BeMg3Se4 [I-42m]
functional: PBEsol+D3(BJ)
formation energy from the elements: -1.0 eV/atom

W2TiMoTe8 [Pmm2]
functional: DFT (LDA)
remark: doubtful: it includes the strain energy of another functional's geometry
formation energy from the elements: -0.2 eV/atom

CaLiP [P63/mmc]
functional: MACE-MPA-0 (machine-learned potential)
formation energy from the elements: -1.0 eV/atom

In5AlSb6 [Pmm2]
functional: PET-OMAD-S (machine-learned potential)
formation energy from the elements: -0.1 eV/atom

TaMoC2 [P-6]
functional: DFT-r2SCAN
formation energy from the elements: -0.1 eV/atom

Cd2Sn2SSe2Te [Pmm2]
functional: r2SCAN+SOC
formation energy from the elements: -0.5 eV/atom

Ca2Pd3Al [R-3m]
functional: DFT-HSE06
formation energy from the elements: -0.9 eV/atom

AlSiO3 [P-31m]
functional: DFT-PBEsol
formation energy from the elements: -2.8 eV/atom

Ti2VMoC4 [P2/m]
functional: AM05
remark: doubtful: it includes the strain energy of another functional's geometry
formation energy from the elements: -0.6 eV/atom

ScZnGaAl [Pmmm]
functional: mBEEF
formation energy from the elements: -0.5 eV/atom

Sn5GeS2Se2Te2 [Cm]
functional: optB88-vdW
formation energy from the elements: -0.4 eV/atom

Pb3Se4 [Pbam]
functional: optB88-vdW
remark: doubtful: it includes the strain energy of another functional's geometry
formation energy from the elements: -0.3 eV/atom

WMoRh2 [I4/mmm]
functional: rMS-RPBEl
formation energy from the elements: -0.2 eV/atom

Zn2AsN3 [Cmc21]
functional: r2SCAN+D3(BJ)
remark: doubtful: it includes the strain energy of another functional's geometry
formation energy from the elements: -0.1 eV/atom

BaAg2Te2 [I4/mmm]
functional: DFT (LDA)
formation energy from the elements: -0.7 eV/atom

HfTiRh6 [P4/mmm]
functional: rev-vdW-DF2
remark: doubtful: it includes the strain energy of another functional's geometry
formation energy from the elements: -0.7 eV/atom

Zn5S4Se [R3m]
functional: r2SCAN+rVV10
remark: doubtful: it includes the strain energy of another functional's geometry
formation energy from the elements: -1.0 eV/atom

CaAu2Sn2 [P21/m]
functional: DFT-PBEsol
formation energy from the elements: -0.5 eV/atom

CoCuAl2 [Pmc21]
functional: r2SCAN+rVV10
formation energy from the elements: -0.3 eV/atom

CaMn2O8 [P-3m1]
functional: rVV10
formation energy from the elements: -1.8 eV/atom

MgMn3STe3 [Amm2]
functional: LAK
remark: not the ground state; doubtful: it includes the strain energy of another functional's geometry
formation energy from the elements: -0.8 eV/atom

Pd2Ni3Sn2 [R-3m]
functional: r2SCAN+rVV10
formation energy from the elements: -0.2 eV/atom

CsRbNa2Ti2O6 [Amm2]
functional: DFT-HSE06
formation energy from the elements: -2.5 eV/atom

Rh3NiGa2 [P-3m1]
functional: vdW-DF-cx
remark: doubtful: it includes the strain energy of another functional's geometry
formation energy from the elements: -0.4 eV/atom

Mg4SnTe5 [I4/mmm]
functional: MACE-MPA-0 (machine-learned potential)
formation energy from the elements: -0.7 eV/atom

NaPS2 [C2/c]
functional: PET-MAD-S 1.6 (machine-learned potential)
formation energy from the elements: -0.7 eV/atom

SrO2 [C2/c]
functional: TPSS
remark: doubtful: it includes the strain energy of another functional's geometry
formation energy from the elements: -1.9 eV/atom
measured: SrO2 (I4/mmm): formation enthalpy -633.4 kJ/mol (298 K)

SiBiTe3 [P-31m]
functional: rVV10
formation energy from the elements: -0.2 eV/atom

Ba2Rh2Zn [Immm]
functional: DFT-PBEsol
formation energy from the elements: -0.3 eV/atom

TaWPd6 [Cmmm]
functional: DFT-HSE06
formation energy from the elements: -0.3 eV/atom

SrW2Si2C [P4/mmm]
functional: DFT-HSE06
formation energy from the elements: -0.2 eV/atom

ZrPt3S8 [P-3m1]
functional: r2SCAN+rVV10
formation energy from the elements: -0.9 eV/atom